DFT results

compound & symmetry & method & remark & net spin moment [μB per atom] \\
\hline
Zr2NbC3 & P63/mmc & DFT (PBEsol) & - & 0.00 \\
RbPd2P2 & P4/mmm & r2SCAN meta-GGA & - & 0.00 \\
Hf4ZrAl3C7 & P3m1 & r2SCAN meta-GGA & - & 0.00 \\
AuS & Cccm & r2SCAN meta-GGA & - & 0.00 \\
TaGeAs & Pnma & r2SCAN meta-GGA & - & 0.00 \\
LiNi12O13 & R-3 & r2SCAN meta-GGA & - & 0.00 \\
Sc17Ti18N36 & C2/m & r2SCAN meta-GGA & - & 0.00 \\
PrBiHf2O7 & P21 & r2SCAN meta-GGA & 4f moments left out & 0.00 \\
Ca9La6Mg4Ag20Au6Te15 & P4/mmm & DFT (PBEsol) & - & 0.00 \\
Ho6IrO12 & R-3 & r2SCAN meta-GGA & 4f moments left out; the magnetic order is undecided & 0.16 \\
InSb3Te6 & P21/m & r²SCAN+rVV10 & - & 0.00 \\
Ti2Fe4GaAs & P4/mmm & r2SCAN meta-GGA & - & 0.00 \\
Ag2ZnPtO4 & P2/c & HSE06 hybrid DFT & - & 0.00 \\
Ga3Al3O8 & Cm & r2SCAN meta-GGA & - & 0.00 \\
LiTaFe2Si2 & P-3m1 & r2SCAN meta-GGA & - & 0.00 \\
Sn2NbSe2 & P63/mmc & rev-vdW-DF2 & - & 0.00 \\